[r²SCAN] GaP, silicon-for-gallium substitution, defect with full tetrahedral symmetry, q = +1: mean Si–P distance over 4 neighbors of the defect Si atom in a 64-site cell with one k-point = 2.286 angstrom, total spin magnetic moment = 0 Bohr magnetons